Simulation summary

At the SOGGA11 level, a neutral hydrogen interstitial in MgZr₉In₂ (space group P4/mmm) (24-site supercell) shows a D(E) averaged from about 0.4 eV below to about 0.4 eV above EF of 0.939 states/eV per atom.

According to PBEsol, a (100)-oriented film of HfVGa (thickness: approx. 9 Å, indexing: ordered cell, substitution: Si for outermost Ga) has a vacuum work function of 3.98 eV.

According to LDA+U, indium substituting for Cm in CmO₂ (space group Fm-3m) (site fraction 1/8) has a net spin magnetic moment per cell of 41 μB and a max. atomic spin moment ms of 6.125 μB.

According to HSE06, InGa₂PSb₂ (space group Cm) has a calculated band-gap energy of 0.52 eV.

At the HSE06 level, the (11-20) facet of ZnWN₂ (space group P6₃/mmc) (film 5.8 angstroms in thickness) shows a mean distance to the closest neighbouring atom of 1.900 angstrom, a separation of the film's two opposite outermost atomic planes of 4.919 angstrom and a shortest interatomic contact of 1.852 angstrom.

According to LDA, AlGaTe₅ (space group Cmc2₁) (remark: doubtful: it includes the strain energy of another functional's geometry) has an energy relative to the composition-weighted average of Ga₂Te₅ and Al₂Te₅ in their Cmc21 forms of -1.053 meV/atom.

According to LDA, chlorine substituting for selenium in Al₂TeSe₄ (space group I4/m) (site fraction 1/16) (remark: doubtful: it includes the strain energy of another functional's geometry) has a substitution energy of 0.03 eV.

At the TASK level, Bi substituting for Cd in CdSiP2 (space group I-42d) (1 in 10) shows a net spin magnetic moment per cell of 0.990 μB and a max. atomic spin moment ms of 0.262 μB.

At the r2SCAN+SOC level, tantalum substituting for calcium (next to 12 Al, 3 Ca and 1 La) in Ca₃LaAl₈ (space group R3m) (Ta doping level: 16.7%) shows a D(E) averaged from about 0.4 eV below to about 0.4 eV above EF of 0.467 states/eV per atom.

At the vdW-DF3-opt1 level, a neutral zirconium vacancy in HfZrGe₂ (space group R-3m) (28-site supercell) shows a D(E) averaged from about 0.4 eV below to about 0.4 eV above EF of 0.369 states/eV per atom.

According to MACE-MPA-0+D3(BJ) (machine-learned potential), W₄Se₅Te₃ (space group P3m1) has a Hill shear modulus of 30.82 GPa, a Young's modulus E in the Hill approximation of 78.13 GPa, an elastic tensor component C11 of 150.6 GPa, an elastic tensor component C12 of 30.15 GPa, an elastic tensor component C13 of 22.18 GPa and an elastic tensor component C33 of 79.18 GPa.

According to r²SCAN, the (0001) facet of CsMo₃S₃ (space group P6₃/m) (film 8.8 angstroms in thickness) has a valence band maximum below the vacuum level of 4.12 eV.

At the PET-OMat-S (machine-learned potential) level, the (11-20) surface of Ti4InC2P (space group P-6m2) (6.2 Å film) shows a surface formation energy of 2.12 J/m2.

At the HSE06 level, Cu2HgGeTe2S2 (space group Fmm2) shows a calculated band-gap energy of 0.48 eV.

According to r²SCAN, In₄AsSb₃ (space group I-42m) has an atomic volume of 33.5 Å³/atom.

According to r2SCAN+D3(BJ), a neutral aluminum vacancy in GaAlSSe₂ (space group Cc) (30-site supercell) (remark: doubtful) has a calculated widest DOS gap near the Fermi level EF of 0.864 eV.

At the MACE-MPA-0 (machine-learned potential) level, CaLa5Au6 (space group Immm) shows an atomic volume of 26.7 Å³/atom.

At the HISS level, the (100) surface of Mn2Ga5 (space group P4/mbm) (13.0 Å film) shows a calculated band-gap energy of 0.00 eV.

According to HSE03, a (100)-oriented film of Y₂Ge₃N₄O₃ (thickness: approx. 8 Å, indexing: ordered cell, substitution: P for outermost N) has a calculated band-gap energy of 0.57 eV.

At the MGGAC level, Ca₄LuB₃O₁₀ (space group Cm) shows a calculated widest DOS gap near the Fermi level EF of 5.328 eV and a calculated energy gap between occupied and unoccupied states of 5.328 eV.

At the MACE-MPA-0 (machine-learned potential) level, the (001) facet of Ag₂SeO₄ (space group Fddd) (film 15.7 angstroms in thickness) shows a surface formation energy of 0.32 J/m2.

According to r²SCAN, MnRh₆SiAs₃ (space group P-6m2) has a lattice parameter along the a axis of 7.207 angstrom and a lattice constant c of 3.601 angstrom.

At the r²SCAN level, a neutral gallium vacancy (site 2 of 5) in Ba₂InGa₇ (space group P-4m2) (30-site supercell, all Δμ = 0 relative to the elemental phases) (remark: doubtful) shows a defect formation enthalpy ΔHf of 0.71 eV.

At the PBEsol level, BeZnCd₂SeTe₃ (space group Cm) (remark: doubtful) shows an εs of 11.1.

At the HSE06 level, the (100) surface of Pd7Cu5 (space group C2/m) (3.6 Å film) shows a calculated band-gap energy of 0.00 eV.

At the MACE-MPA-0 (machine-learned potential) level, germanium substituting for aluminum in MgAu₄Zn₂Al (space group R-3m) (site fraction 1/4) shows a substitution energy of 1.10 eV.

At the r2SCAN+rVV10 level, Hf₂Ti₄In₃ (space group C2/m) shows a D(E) averaged from about 0.4 eV below to about 0.4 eV above EF of 0.873 states/eV per atom.

At the rev-vdW-DF2 level, W substituting for Mn in MnAl12 (space group Im-3) (1 in 4) (remark: doubtful: it includes the strain energy of another functional's geometry) shows a substitution energy of 0.29 eV.

According to GAM, the (001) facet of HfAg (space group P4/nmm) (film 19.6 angstroms in thickness) has a vacuum work function of 3.80 eV.

According to r²SCAN, gold substituting for ruthenium (site 1 of 2) in PtRu₂NiGe₄ (space group Pm) (Au doping level: 12.5%) (remark: doubtful: the moment doesn't fit the electron count, so bands are partly filled on this k-mesh) has a net spin magnetic moment per cell of 1.401 μB and a max. atomic spin moment ms of 0.348 μB.

According to PBEsol, a (110)-oriented film of CoPt₅ (~8 Å thick ({100} of the parent cubic lattice), outermost Co replaced by Ir) has a net spin moment of 0.28 μ_B/atom.

At the rev-vdW-DF2 level, HfMoS₂Te₂ (space group Cm) shows an atomic volume of 23.3 Å³/atom.